{"formula": "Ru(EtCp)2 adsorbed on Co(0001), with a full layer of H in fcc hollows", "case": "coverage 1.19 per nm², intact", "xc": "rev-vdW-DF2", "remark": "not checked against measurements; a dense layer's value rather than a lone molecule's", "E_slab+ads − E_slab − E_ads,free [eV]": -0.89}
{"formula": "CpH adsorbed on Si-terminated tetragonal MoSi2(112)", "xc": "rev-vdW-DF2", "remark": "this method missed its lab check", "chemisorption or physisorption energy (negative if bound) [eV]": -1.83, "formation energy relative to CH4(g) and H2(g) [eV]": 4.17}